Calculated properties

Task: estimate the vdW-DF3-opt1 result for the MoRu<sub>2</sub>Al (110) surface [P4/mmm] (8.4-Å-thick slab).
Answer: electronic DOS in a window of about ±0.2 eV centered on the Fermi energy 0.797 states/eV per atom

Task: estimate the HSE06 result for the (10-10) surface of Fe2Co [P-3m1] (10.3 Å film).
Answer: electronic DOS in a window of about ±0.2 eV centered on the Fermi energy 0.256 states/eV per atom, spin polarisation in the vicinity of the Fermi level -10.64 % and largest local spin magnetic moment μ<sub>spin</sub> 3.313 μB

Task: estimate the r2SCAN result for the Ti<sub>5</sub>Ru<sub>6</sub>Sb (001) surface [Immm] (13.0-Å-thick slab).
Answer: electronic DOS in a window of about ±0.2 eV centered on the Fermi energy 0.589 states/eV per atom

Task: estimate the TASK result for the (11-20) surface of PtPd3 [P-6m2] (4.1 Å film).
Answer: electronic DOS in a window of about ±0.2 eV centered on the Fermi energy 2.062 states/eV per atom

Task: estimate the WC result for Si<sub>2</sub>C [I-4m2].
Answer: electronic DOS in a window of about ±0.2 eV centered on the Fermi energy 0.171 states/eV per atom

Task: estimate the r2SCAN result for the TiRu<sub>3</sub>Al<sub>2</sub> (110) surface [P4/mmm] (8.5-Å-thick slab).
Answer: electronic DOS in a window of about ±0.2 eV centered on the Fermi energy 0.661 states/eV per atom

Task: estimate the PBEsol result for the Np<sub>2</sub>Rh<sub>2</sub>In (100) surface [P4/mbm] (7.5-Å-thick slab).
Answer: electronic DOS in a window of about ±0.2 eV centered on the Fermi energy 2.838 states/eV per atom, spin polarisation in the vicinity of the Fermi level 73.42 % and largest local spin magnetic moment μ<sub>spin</sub> 3.438 μB

Task: estimate the HISS result for a (10-10) film of WCr2 (about 8 Å thick, with V for the outermost Cr).
Answer: electronic DOS in a window of about ±0.2 eV centered on the Fermi energy 0.591 states/eV per atom

Task: estimate the BLYP result for the (010) surface of Au4Cu5Zn [C2/m] (7.7 Å film).
Answer: electronic DOS in a window of about ±0.2 eV centered on the Fermi energy 0.302 states/eV per atom

Task: estimate the PBEsol result for the ScZrCoSi<sub>2</sub> (001) surface [C2/m] (8.2-Å-thick slab).
Answer: electronic DOS in a window of about ±0.2 eV centered on the Fermi energy 1.002 states/eV per atom

Q: What does HSE06 give for the MgZrSb (001) surface [I4/mmm] (7.4-Å-thick slab)?
A: The electronic DOS in a window of about ±0.2 eV centered on the Fermi energy is 0.453 states/eV per atom.

Task: estimate the v2-sregTM result for TiV<sub>2</sub>C<sub>2</sub> [R-3m].
Answer: electronic DOS in a window of about ±0.2 eV centered on the Fermi energy 0.348 states/eV per atom

Q: What does MS-PBEl give for the ZrPd<sub>2</sub>In (110) surface [Fm-3m] (6.9-Å-thick slab) (remark: doubtful: the k-mesh, or the interpolation on it, may be too coarse)?
A: The electronic DOS in a window of about ±0.2 eV centered on the Fermi energy is 0.507 states/eV per atom.

Q: What does HSE06 give for the Sr<sub>2</sub>Ga<sub>2</sub>Ge (010) surface [C2/m] (6.3-Å-thick slab)?
A: The electronic DOS in a window of about ±0.2 eV centered on the Fermi energy is 0.384 states/eV per atom.

Q: What does BEEF-vdW give for the (101) surface of Ag4Zn5Al [P4/mmm] (11.0 Å film)?
A: The electronic DOS in a window of about ±0.2 eV centered on the Fermi energy is 0.270 states/eV per atom.

Q: What does HISS give for the (11-20) surface of C40 TiSi2 [P6222] (6.2 Å film)?
A: The electronic DOS in a window of about ±0.2 eV centered on the Fermi energy is 0.389 states/eV per atom.

Q: What does r2SCAN+rVV10 give for the (110) surface of Sc2NiAg [P4/mmm] (4.5 Å film)?
A: The electronic DOS in a window of about ±0.2 eV centered on the Fermi energy is 0.942 states/eV per atom.

Q: What does v2-sregTM give for the Mg<sub>4</sub>AgCu (100) surface [I422] (16.2-Å-thick slab)?
A: The electronic DOS in a window of about ±0.2 eV centered on the Fermi energy is 0.403 states/eV per atom.

Task: estimate the v2-sregTM result for D019 Ti3In [P63/mmc].
Answer: electronic DOS in a window of about ±0.2 eV centered on the Fermi energy 0.901 states/eV per atom

Q: What does r2SCAN give for the La<sub>4</sub>GaSb (100) surface [C2/c] (4.1-Å-thick slab)?
A: The electronic DOS in a window of about ±0.2 eV centered on the Fermi energy is 1.496 states/eV per atom.

Q: What does rVV10 give for the Ti<sub>2</sub>NbCN<sub>2</sub> (110) surface [I4mm] (10.7-Å-thick slab)?
A: The electronic DOS in a window of about ±0.2 eV centered on the Fermi energy is 0.390 states/eV per atom.

Task: estimate the r2SCAN result for LaRuPdSi<sub>2</sub> [I-4m2].
Answer: electronic DOS in a window of about ±0.2 eV centered on the Fermi energy 0.492 states/eV per atom

Task: estimate the PBEsol result for the Sr<sub>4</sub>IrPd (001) surface [C2/c] (9.6-Å-thick slab).
Answer: electronic DOS in a window of about ±0.2 eV centered on the Fermi energy 0.719 states/eV per atom

Q: What does HSE06 give for the Ca<sub>4</sub>Au<sub>2</sub>Ge (10-11) surface [R-3m] (8.6-Å-thick slab)?
A: The electronic DOS in a window of about ±0.2 eV centered on the Fermi energy is 0.298 states/eV per atom.

Task: estimate the PBEsol result for the (010) surface of BaAsF [C2/m] (4.5 Å film) (remark: doubtful).
Answer: electronic DOS in a window of about ±0.2 eV centered on the Fermi energy 0.345 states/eV per atom

Q: What does PBEsol give for a (100) film of Sr2Ni3 (about 8 Å thick, with Ca for the outermost Sr)?
A: The electronic DOS in a window of about ±0.2 eV centered on the Fermi energy is 0.933 states/eV per atom, the spin polarisation in the vicinity of the Fermi level is -23.00 % and the largest local spin magnetic moment μ<sub>spin</sub> is 0.293 μB.

Q: What does r2SCAN give for the (100) surface of Ag2Al [P4/nmm] (4.3 Å film) (remark: doubtful)?
A: The electronic DOS in a window of about ±0.2 eV centered on the Fermi energy is 0.331 states/eV per atom.

Q: What does r2SCAN give for the Sc<sub>4</sub>RhAu<sub>2</sub>Ag (11-20) surface [R-3m] (11.8-Å-thick slab)?
A: The electronic DOS in a window of about ±0.2 eV centered on the Fermi energy is 0.726 states/eV per atom.

Q: What does BLYP give for a (11-20)-oriented slab of CoNiCu<sub>3</sub> (thickness ≈ 7 Å)?
A: The electronic DOS in a window of about ±0.2 eV centered on the Fermi energy is 0.819 states/eV per atom, the spin polarisation in the vicinity of the Fermi level is -54.43 % and the largest local spin magnetic moment μ<sub>spin</sub> is 1.770 μB.

Task: estimate the PBEsol result for the (10-11) surface of Ta2Nb2C3 [R-3m] (10.7 Å film) (remark: doubtful: the cells may differ in a second way, such as a distortion that only some of them made, so their differences needn't come from the stated change).
Answer: electronic DOS in a window of about ±0.2 eV centered on the Fermi energy 0.422 states/eV per atom

Task: estimate the r2SCAN+SOC result for the Hf<sub>3</sub>Al<sub>2</sub> (100) surface [P4<sub>2</sub>/mnm] (11.2-Å-thick slab).
Answer: electronic DOS in a window of about ±0.2 eV centered on the Fermi energy 0.998 states/eV per atom

Q: What does r2SCAN give for the Mn<sub>3</sub>Fe<sub>2</sub>Co (010) surface [Cmm2] (7.9-Å-thick slab)?
A: The electronic DOS in a window of about ±0.2 eV centered on the Fermi energy is 0.623 states/eV per atom, the spin polarisation in the vicinity of the Fermi level is -50.03 % and the largest local spin magnetic moment μ<sub>spin</sub> is 4.091 μB.